Computed values

[DFT-r2SCAN] hexagonal TiAs (P63/mmc): volume = 17 Å³ per atom
[DFT-r2SCAN] orthorhombic Zr5Cu6 (Cmmm): shear modulus = 31 GPa, Young's modulus = 85 GPa
[isotropic Eliashberg theory in r2SCAN] rhombohedral Sc2AsS (R-3m): superconducting temperature by isotropic Eliashberg theory in r2SCAN, with any correction for spin-orbit coupling = 0.0 K
[r2SCAN+rVV10] orthorhombic Cd3Te2Se (Imm2): bulk modulus = 46 GPa
[derived from AMSET without the carriers' screening of phonons (r2SCAN's bands fitted to HSE06's, with spin-orbit coupling), and from the phonons' Boltzmann equation (r2SCAN+rVV10)] AgCd2GaSe2S2 (Cm): peak figure of merit with electrons at 600 K for the lattice scaled from 300 K = 0.389
[r2SCAN+rVV10] ZnIn2S4 (R3m), (11-20) surface: surface energy = 0.7 J/m²
[DFT-r2SCAN] orthorhombic Tb3ThN4 (Cmmm), (201) surface plane: surface energy = 1.1 J/m²
[DFT-r2SCAN] monoclinic LaTaN3 (C2/m): bulk modulus = 136 GPa